Calculated properties

formula & symmetry & theory & mean distance from Si to its 5 nearest neighbours [Å] \\
\hline
GaCaSi3 & Fmm2, orthorhombic & DFT-PBE & 2.596 \\